amorphous oxide of In and Zn in the atomic ratio 1:1, In atom (bonded to 6 O; 2.65 Å from the defect) at interstitial H (charge +1; as a hydroxyl; nearest metals Zn at 2.5 Å, In at 2.6 Å, In at 2.6 Å, In at 2.7 Å and In at 3.1 Å) by r²SCAN (remark: not checked against measurements; a learned potential made the glass; includes a lasting rearrangement of the glass; without the cell's charged background, about 0.2 eV higher per unit of positive charge; with the core hole its sign may differ) => initial-state contribution to the In 1s binding energy shift from the average over In atoms in the defect-free film -0.03 eV, initial-state In 1s core-level shift (CLS) from the same atom's binding energy in the pristine structure 0.10 eV